Simulation summary

IrPd5Mo2 (Amm2, #38), [100]–[001] shear strain: +3.38%
functional: r²SCAN
mean nearest-neighbour (NN) spacing: 2.663 angstrom
shortest Mo–neighbor distance in the first coordination shell: 2.636 angstrom
longest Mo–neighbour distance in the first coordination sphere: 2.813 angstrom

Pt3Fe3Sb2As (P-6, #174), same cell size and shape as Fe3Ni3Sb2As
functional: r²SCAN
mean nearest-neighbour (NN) spacing: 2.404 angstrom
mean distance d_avg of the 10 nearest atoms from the Pt site: 2.659 angstrom

AlIn2Y2N5 (R-3m, #166), [0001]–[11-20] shear strain: +4.5%
functional: r²SCAN
mean nearest-neighbour (NN) spacing: 2.255 angstrom
shortest Al–neighbor distance in the first coordination shell: 2.153 angstrom
longest Al–neighbour distance in the first coordination sphere: 2.268 angstrom

RhMo3 (Pm-3n, #223), same cell size and shape as Nb3Rh
functional: r²SCAN
mean nearest-neighbour (NN) spacing: 2.650 angstrom
mean distance d_avg of the 14 nearest atoms from the Mo site: 2.991 angstrom

CsPSSe2 (Immm, #71), ε = +1.6% along [100], all other strain components zero
functional: HSE
mean nearest-neighbour (NN) spacing: 2.483 angstrom
shortest S–neighbor distance in the first coordination shell: 2.140 angstrom
longest S–neighbour distance in the first coordination sphere: 2.140 angstrom

Zn4Cu2GeSi (P-6m2, #187), same cell size and shape as Rh2Zn4GeSi
functional: r²SCAN
mean nearest-neighbour (NN) spacing: 2.497 angstrom
mean distance d_avg of the 11 nearest atoms from the Cu site: 2.634 angstrom

Pd3CuAg2O6 (P2/m), on the lattice of Pd3Ag2AuO6
functional: r²SCAN
mean nearest-neighbour (NN) spacing: 2.030 angstrom
mean distance d_avg of the 4 nearest atoms from the Cu site: 1.956 angstrom

Y3AsTe2 (P-3m1, #164), +1.5% biaxial strain parallel to (0001), zero out-of-plane strain
functional: r²SCAN
mean nearest-neighbour (NN) spacing: 3.000 angstrom
shortest As–neighbor distance in the first coordination shell: 2.902 angstrom
longest As–neighbour distance in the first coordination sphere: 2.902 angstrom

GaBiO4 (Cmmm), on the lattice of InBiO4
functional: r²SCAN
mean nearest-neighbour (NN) spacing: 2.109 angstrom
mean distance d_avg of the 6 nearest atoms from the Ga site: 2.096 angstrom

Sc3Te2Se (P-3m1, #164), ε = -4.5% along [0001], all other strain components zero
functional: r²SCAN
mean nearest-neighbour (NN) spacing: 2.786 angstrom
shortest Se–neighbor distance in the first coordination shell: 2.689 angstrom
longest Se–neighbour distance in the first coordination sphere: 2.689 angstrom

Ru3Ti2Nb (P4/mmm, #123), same cell size and shape as ZrTi2Ru3
functional: r²SCAN
mean nearest-neighbour (NN) spacing: 2.701 angstrom
mean distance d_avg of the 14 nearest atoms from the Nb site: 2.924 angstrom

ZnBa2H6 (P-3m1, #164), +2.4% biaxial strain parallel to (0001), zero out-of-plane strain
functional: r²SCAN
mean nearest-neighbour (NN) spacing: 2.063 angstrom
shortest Ba–neighbor distance in the first coordination shell: 2.741 angstrom
longest Ba–neighbour distance in the first coordination sphere: 2.927 angstrom

Y3TiO (Pm-3m), on the lattice of Y3ZrO
functional: r²SCAN
mean nearest-neighbour (NN) spacing: 2.622 angstrom
mean distance d_avg of the 12 nearest atoms from the Ti site: 3.425 angstrom

GaInN2 (R3m, #160), +2% biaxial strain parallel to (0001), zero out-of-plane strain
functional: r²SCAN
mean nearest-neighbour (NN) spacing: 2.019 angstrom
shortest Ga–neighbor distance in the first coordination shell: 1.937 angstrom
longest Ga–neighbour distance in the first coordination sphere: 2.066 angstrom

GeSiC (Imm2, #44), ε = +3% along [100], all other strain components zero
functional: r²SCAN
mean nearest-neighbour (NN) spacing: 2.076 angstrom
shortest C–neighbor distance in the first coordination shell: 2.019 angstrom
longest C–neighbour distance in the first coordination sphere: 2.054 angstrom

MoGeAs (P4/nmm), on the lattice of NbGeAs
functional: r²SCAN
mean nearest-neighbour (NN) spacing: 2.657 angstrom
mean distance d_avg of the 9 nearest atoms from the Mo site: 2.736 angstrom

TiBaF6 (R-3m, #166), ε = +2.4% along [11-20], all other strain components zero
functional: r²SCAN
mean nearest-neighbour (NN) spacing: 1.986 angstrom
shortest Ti–neighbor distance in the first coordination shell: 1.873 angstrom
longest Ti–neighbour distance in the first coordination sphere: 1.875 angstrom

Rb2PdS2 (Immm), on the lattice of K2PdS2
functional: r²SCAN
mean nearest-neighbour (NN) spacing: 2.722 angstrom
mean distance d_avg of the 17 nearest atoms from the Rb site: 3.637 angstrom

AgYPbS2Se (Cmcm, #63), same cell size and shape as BaYAgS2Se
functional: HSE
mean nearest-neighbour (NN) spacing: 2.681 angstrom
mean distance d_avg of the 10 nearest atoms from the Pb site: 3.418 angstrom

TaGaSeCl4 (C2), -3% uniaxial strain along [100], other dimensions held
functional: r2SCAN+rVV10
mean nearest-neighbour (NN) spacing: 2.415 angstrom
shortest Cl–neighbor distance in the first coordination shell: 2.350 angstrom
longest Cl–neighbour distance in the first coordination sphere: 2.355 angstrom

Zr2Te3SeCl4 (Cm, #8), [100]–[010] shear strain: +4.5%
functional: HSE
mean nearest-neighbour (NN) spacing: 2.565 angstrom
shortest Se–neighbor distance in the first coordination shell: 2.501 angstrom
longest Se–neighbour distance in the first coordination sphere: 3.127 angstrom

Pt2Se2ClF3 (P1, #1), same cell size and shape as Pt2Te2ClF3
functional: rVV10
mean nearest-neighbour (NN) spacing: 2.086 angstrom
average Se-site bond length (first coordination sphere): 1.899 angstrom

PbSnHfBa3O9 (P3m1, #156), same cell size and shape as Ba3HfTiSnO9
functional: r²SCAN
mean nearest-neighbour (NN) spacing: 2.199 angstrom
mean distance d_avg of the 6 nearest atoms from the Pb site: 2.099 angstrom

PbP2Te4 (R-3m, #166), same cell size and shape as PbAs2Te4
functional: r2SCAN+rVV10
mean nearest-neighbour (NN) spacing: 2.901 angstrom
mean distance d_avg of the 6 nearest atoms from the P site: 2.875 angstrom

La6As3P (Cm, #8), ε = +1.5% along [100], all other strain components zero
functional: r²SCAN
mean nearest-neighbour (NN) spacing: 2.981 angstrom
shortest P–neighbor distance in the first coordination shell: 2.929 angstrom
longest P–neighbour distance in the first coordination sphere: 3.059 angstrom

Na4ZnAs2 (R-3m), -2.4% biaxial strain in the (0001) plane, other dimensions held
functional: HSE
mean nearest-neighbour (NN) spacing: 2.675 angstrom
shortest As–neighbor distance in the first coordination shell: 2.295 angstrom
longest As–neighbour distance in the first coordination sphere: 2.295 angstrom

HRhSe2 (Pmn21, #31), same cell size and shape as HRhS2
functional: r2SCAN+D3(BJ)
mean nearest-neighbour (NN) spacing: 1.915 angstrom
average Se-site bond length (first coordination sphere): 2.232 angstrom

Mo2Ti3 (R-3m, #166), +2% biaxial strain parallel to (0001), zero out-of-plane strain
functional: r²SCAN
mean nearest-neighbour (NN) spacing: 2.665 angstrom
shortest Ti–neighbor distance in the first coordination shell: 2.720 angstrom
longest Ti–neighbour distance in the first coordination sphere: 3.251 angstrom

AlInPSb (R3m, #160), same cell size and shape as GaAlPSb
functional: r²SCAN
mean nearest-neighbour (NN) spacing: 2.466 angstrom
mean distance d_avg of the 4 nearest atoms from the In site: 2.603 angstrom

AuAgZn8 (P2/m, #10), same cell size and shape as Ni8AgAu
functional: r²SCAN
mean nearest-neighbour (NN) spacing: 2.523 angstrom
mean distance d_avg of the 12 nearest atoms from the Zn site: 2.569 angstrom

2H-AlAgO2, [11-20]–[0001] shear strain: +3.38%
functional: r²SCAN
mean nearest-neighbour (NN) spacing: 1.965 angstrom
shortest Ag–neighbor distance in the first coordination shell: 2.111 angstrom
longest Ag–neighbour distance in the first coordination sphere: 2.111 angstrom

InPS4 (I-4), +1.5% uniaxial strain along [001], other dimensions held
functional: r²SCAN
mean nearest-neighbour (NN) spacing: 2.121 angstrom
shortest In–neighbor distance in the first coordination shell: 2.502 angstrom
longest In–neighbour distance in the first coordination sphere: 2.502 angstrom